## Si8Ge3C (space group Pm)
DFT (PBEsol) results
remark: doubtful: the cell and its end members may not have kept one structure
energy of mixing from Si2C and Si2Ge in the Pm structure: 57.70 meV/atom

## Ag1 Al2 Cu1(112̄0) surface (space group P6̄m2), 5.7-Å-thick slab
DFT (PBE) results
work function: 4.2 eV

## As1 In3 P2 (space group I4̄m2), point defect S_As, substitution level 1/5
DFT (PBEsol) results
lattice constant a: 4.205 Å
lattice constant c: 17.93 Å
mean distance from the doped site to its 4 nearest neighbours: 2.629 Å
change in volume per atom: 0.394 %

## Br2 Cd1 Cl2 Mg1 (space group Cm), 2D slab, 2L
HSE06 hybrid DFT results
calculated band gap: 4.8 eV